Simulation summary

Crystal, System, Method, Remark, Result
"freestanding (001)-oriented ZrO2 thin film 4 cation layers thick, cut from the ferroelectric orthorhombic Pca2_1 phase", "polar axis c, in-plane lattice relaxed, with areas as cut, bare, faces named by its polarization as cut", r2SCAN+rVV10, "not checked against measurements; the film left that phase as it relaxed, and what it became depends on the search", "avg. O bond length (O CN = 2, negative polar face) 1.98 Å; Bader charge averaged over O atoms bound to 2 cations on the face with negative polarization charge -1.24 e; avg. O bond length (O CN = 4, negative polar face) 2.23 Å; Bader charge averaged over O atoms bound to 4 cations on the face with negative polarization charge -1.38 e"
a free-standing (111) film of 5 cation layers cut from polar orthorhombic (Pca21) Hf0.5Zr0.5O2, "polar axis c, Hf and Zr in alternate planes, 1×2 cell, with 1 × (O²⁻ added on the positive face and O²⁻ taken off on the negative face) per 91 Å² cell", r2SCAN+rVV10, not checked against measurements, "avg. O bond length (O CN = 2, negative polar face) 2.01 Å; Bader charge averaged over O atoms bound to 2 cations on the face with negative polarization charge -1.28 e; avg. O bond length (O CN = 3, negative polar face) 2.16 Å; Bader charge averaged over O atoms bound to 3 cations on the face with negative polarization charge -1.34 e; avg. O bond length (O CN = 4, negative polar face) 2.18 Å; Bader charge averaged over O atoms bound to 4 cations on the face with negative polarization charge -1.34 e"
a free-standing (010) film of 2 cation layers cut from polar orthorhombic (Pmn21) HfO2, "indexed on a 3.4 × 5.1 × 3.8 Å cell, bare", r2SCAN+rVV10, not checked against measurements, mean bond length of surface oxygen with 2 cation neighbours 1.97 Å; average q_Bader of surface O bound to 2 cations -1.24 e; mean bond length of surface oxygen with 4 cation neighbours 2.22 Å; average q_Bader of surface O bound to 4 cations -1.35 e
a free-standing (001) film of 7 cation layers cut from θ (C2/m) Al2O3, "indexed on a 11.8 × 2.9 × 5.6 Å cell, bare", r2SCAN+rVV10, not checked against measurements, "⟨M–O⟩ bond length of 2-coordinated O at the lower-vacuum-level termination 1.71 Å; avg. O Bader charge (bound to 2 cations, lower-E_vac face) -1.61 e; ⟨M–O⟩ bond length of 3-coordinated O at the lower-vacuum-level termination 1.79 Å; avg. O Bader charge (bound to 3 cations, lower-E_vac face) -1.68 e"
free-standing α-PbO2-type (Pbcn) TiO2(100) slab with 2 cation layers, "indexed on a 4.5 × 5.5 × 4.9 Å cell, bare", r2SCAN+rVV10, "not checked against measurements; the film left that phase as it relaxed, and what it became depends on the search", mean bond length of surface oxygen with 2 cation neighbours 1.81 Å; average q_Bader of surface O bound to 2 cations -1.04 e; mean bond length of surface oxygen with 3 cation neighbours 1.95 Å; average q_Bader of surface O bound to 3 cations -1.20 e